Simulation summary

1. HfZrO4 [Pc], (010) surface, 10.1 Å film: HSE06@PBE ionization potential 8.2 eV
2. GaAlAs2 [Cm], neutral Ga vacancy (site 2 of 3), 36-atom supercell, referenced to the pure elements: PBEsol+D3(BJ) (remark: doubtful: it includes the strain energy of another functional's geometry) formation energy 3.6 eV
3. MgHgSeTe [P3m1], neutral O interstitial, 36-atom cell: r2SCANh calculated largest Eg near the Fermi energy 0.773 eV, calculated energy gap between occupied and unoccupied states 0.773 eV, max. atomic spin moment ms 0.001 μB
4. GaAl6P7 [Cm], neutral P vacancy (site 3 of 7), periodic cell with 42 atoms: GGA-PBE (remark: doubtful: the moment doesn't fit the electron count, so bands are partly filled on this k-mesh) calculated largest Eg near the Fermi energy 0.494 eV, calculated energy gap between occupied and unoccupied states 0.000 eV